First-principles data

HSE06//r²SCAN+rVV10 predicts that the removal of one surface atom as H2O(g) on (111)-oriented bixbyite In2O3 hydroxylated to 3.4 bridging OH per nm² and then covered with 2.3 adsorbed HCl per nm² (cell area 1.78 nm²) (remark: not checked against measurements; a rebuilt layer, which a real surface needn't reach; an upper bound) has an E_rem, lowest value among the sites found, any ligands sourced from the surface of 0.74 eV.